Formula  System  Theory  Remark  Intrinsic coercive field from the maximum slope of the switching path, forward [MV/cm]  Intrinsic coercive field from the maximum slope of the switching path, backward [MV/cm]
AlN (wurtzite), Gd content 16.7% of cation sites  stress-free, one quasi-random Al40Gd8N48 cell, uniform polarization reversal through the layered hexagonal structure  r2SCAN+rVV10  this method missed its lab check; real films switch at far lower fields  33.6  32.4
polar o-ZrO2 with 3.12% of the cations replaced by Ti  stress-free, one quasi-random Zr31TiO64 cell, uniform polarization reversal with oxygen crossing the cation planes, through Pbcm  r2SCAN  the same calculation in r2SCAN+rVV10 missed its lab check; real films switch at far lower fields  13.8  13.8
polar o-HfO2 with 9.38% of the cations replaced by Ce  stress-free, one quasi-random Hf29Ce3O64 cell, uniform polarization reversal through the tetragonal structure  PBEsol  the same calculation in r2SCAN+rVV10 missed its lab check; real films switch at far lower fields  14.5  13.5
HfO2 (polar orthorhombic Pca2₁) doped with Y on 12.5% of the cation sublattice and charge-balanced by vacancies on 3.12% of O sites  stress-free, one quasi-random Hf28Y4O62 cell, uniform polarization reversal with the polar and spacer layers swapping roles  LDA  the same calculation in r2SCAN+rVV10 missed its lab check; real films switch at far lower fields  7.8  3.0
Lu/Nb co-substituted Pca2₁ HfO2 (Lu on 3.12% of cation sites, Nb on 3.12% of cation sites)  stress-free, one quasi-random Hf30LuNbO64 cell, uniform polarization reversal with oxygen crossing the cation planes, through Pbcm  LDA  the same calculation in r2SCAN+rVV10 missed its lab check; real films switch at far lower fields  21.7  21.4
polar o-ZrO2 with 6.25% of the cations replaced by Ce  (111) film at +3% biaxial strain, one quasi-random Zr30Ce2O64 cell, uniform polarization reversal with oxygen crossing the cation planes, through Pbcm  PBEsol  the same calculation in r2SCAN+rVV10 missed its lab check; real films switch at far lower fields  15.0  15.3
ZrO2 (polar orthorhombic Pca2₁) doped with Ba on 3.12% of the cation sublattice and charge-balanced by vacancies on 1.56% of O sites  (111) film at +3% biaxial strain, one quasi-random Zr31BaO63 cell, uniform polarization reversal with the polar and spacer layers swapping roles  r2SCAN+rVV10  this method missed its lab check; real films switch at far lower fields  4.8  4.1
polar orthorhombic ZrO2 (space group Pca2_1) with 12.5% of the cations replaced by Sc and 6.25% of the anions replaced by F  stress-free, one quasi-random Zr28Sc4O60F4 cell, uniform polarization reversal with the polar and spacer layers swapping roles  r2SCAN  the same calculation in r2SCAN+rVV10 missed its lab check; real films switch at far lower fields  12.4  5.8
polar orthorhombic HfO2 (space group Pca2₁)  (011) film at +3% biaxial strain, uniform polarization reversal with oxygen crossing the cation planes, through Pbcm  LDA  the same calculation in r2SCAN+rVV10 missed its lab check; real films switch at far lower fields  16.6  16.6
HfO2 (polar orthorhombic Pca2₁) doped with Sr on 3.12% of the cation sublattice and charge-balanced by vacancies on 1.56% of O sites  stress-free, one quasi-random Hf31SrO63 cell, uniform polarization reversal with oxygen crossing the cation planes, through Pbcm  r2SCAN  the same calculation in r2SCAN+rVV10 missed its lab check; real films switch at far lower fields  19.3  18.7
polar o-Hf0.5Zr0.5O2 with 12.5% of the cations replaced by Ce  stress-free, one quasi-random Hf14Zr14Ce4O64 cell, uniform polarization reversal through the tetragonal structure  r2SCAN  the same calculation in r2SCAN+rVV10 missed its lab check; real films switch at far lower fields  12.0  11.6
polar orthorhombic (Pca21) HfO2 with Si on 6.25% of the cation sites  stress-free, one quasi-random Hf30Si2O64 cell, uniform polarization reversal with the polar and spacer layers swapping roles  PBEsol  the same calculation in r2SCAN+rVV10 missed its lab check; real films switch at far lower fields  8.9  7.8
wurtzite ZnO with Mg on 16.7% of the cation sites  (0001) film at +2% biaxial strain, one quasi-random Zn40Mg8O48 cell, uniform polarization reversal through the layered hexagonal structure  LDA  the same calculation in r2SCAN+rVV10 missed its lab check; real films switch at far lower fields  17.8  17.8
Al0.75Sc0.25N (wurtzite), In content 16.7% of cation sites  stress-free, one quasi-random Al28Sc12In8N48 cell, uniform polarization reversal through the layered hexagonal structure  r2SCAN  the same calculation in r2SCAN+rVV10 missed its lab check; real films switch at far lower fields  22.0  22.4
wurtzite-type AlN with calcium substituted on 8.33% and tantalum on 4.17% of the cation sites  stress-free, one quasi-random Al42Ca4Ta2N48 cell, uniform polarization reversal through the layered hexagonal structure  r2SCAN  the same calculation in r2SCAN+rVV10 missed its lab check; real films switch at far lower fields  25.8  26.0
GaN (wurtzite), B content 16.7% of cation sites  (0001) film at +3% biaxial strain, one quasi-random Ga40B8N48 cell, uniform polarization reversal through the layered hexagonal structure  LDA  the same calculation in r2SCAN+rVV10 missed its lab check; real films switch at far lower fields  37.4  37.5